MS1 predicts that AsCMo3 (No. 63) (under biaxial strain of +1.5% in the (001) plane) has a mean density of states in a window of roughly ±0.2 eV centred on EF of 0.760 states/eV per atom.
r2SCAN meta-GGA predicts that O6SrTeW (No. 143) has a volume per atom of 15.1 Å³ per atom.
HSE06 hybrid DFT gives TiOF2 (P4/mmm) a theoretical smallest valence-to-conduction band gap at the same k-point of 3.822 eV.
vdW-DF predicts that the Hf-Zr-Zn compound HfZr4Zn5 (No. 123) (+1.6% [100] uniaxial strain, lateral dimensions fixed) has a mean density of states in a window of roughly ±0.2 eV centred on EF of 0.312 states/eV per atom.